Simulation summary

PbMg(CO3)2 (space group R-3) by hybrid DFT (HSE06) → calculated energy gap 5.77 eV
half-Heusler ErAuPb by DFT (r2SCAN) (remark: 4f levels left out) → calculated energy gap 0.00 eV